diamond cubic Si, complex formed by an interstitial fluorine atom and an interstitial carbon atom, total magnetic moment 1 μB for q = 0 and 0 μB for q = -1 by r2SCAN + one-dimensional multiphonon theory with HSE06 coupling (remark: other routes probably dominate; such values missed their lab check badly, and real capture can be far faster) => σ_n(T = 300 K) for direct multiphonon capture of an electron at a defect of charge 0 9.8e-16 cm²
hexagonal GaN, complex formed by cadmium at the gallium position and cadmium at the gallium position, total magnetic moment 3 μB for q = +1 and 2 μB for q = 0 by r2SCAN + one-dimensional multiphonon theory with HSE06 coupling (remark: the spin is unsure; one charge would lose its carrier to a band; such values missed their lab check badly, and real capture can be far faster) => direct NMP hole capture cross section, 300 K, charge state 0 5.2e-18 cm²
4H-CSi (space group No. 186), complex formed by phosphorus at the carbon position and arsenic at the silicon position, hk configuration, C(h) and Si(k) sites, total magnetic moment 1 μ_B for q = +1 and 0 μ_B for q = 0 by HSE06 + one-dimensional multiphonon theory (remark: one charge is never the lowest (negative U); the same atoms are lower as another defect; from an extrapolated curve; near or past the s-wave limit, so it only shows fast capture; such values missed their lab check badly, and real capture can be far faster) => σ_n(T = 300 K) for direct multiphonon capture of an electron at a defect of charge +1 2.5e-13 cm², σ_n(T = 150 K) for direct multiphonon capture of an electron at a defect of charge +1 4.8e-13 cm², σ_n(T = 450 K) for direct multiphonon capture of an electron at a defect of charge +1 1.6e-13 cm², direct multiphonon electron capture coefficient at 300 K for the defect in charge state +1 4.9e-06 cm³/s, local Arrhenius activation energy of the electron-capture cross-section σ_n at about 300 K, trap charge +1 before capture -0.03 eV
monoclinic HfO2 (space group P21/c), Al on Hf's site next to Al on Hf's site, net spin 1 μB at charge +1 and 0 μB at charge 0 by r2SCAN + one-dimensional multiphonon theory with HSE06 coupling (remark: the same atoms are lower as another defect; the host also self-traps holes; from an extrapolated curve; such values missed their lab check badly, and real capture can be far faster) => direct NMP hole capture cross section, 300 K, charge state 0 1.3e-17 cm²
beta-Ga2O3 (space group C2/m), Ti on Ga's site next to interstitial H, on the Ga site with 6 O neighbours at a mean 2.00 Å, net spin 0 μB at charge +2 and 1 μB at charge +1, in a metastable form at charge +1 by DD-r2SCAN + one-dimensional multiphonon theory with HSE06 coupling (remark: the pair isn't bound at some charges; other routes probably dominate; such values missed their lab check badly, and real capture can be far faster) => σ_n(T = 300 K) for direct multiphonon capture of an electron at a defect of charge +2 2.6e-17 cm²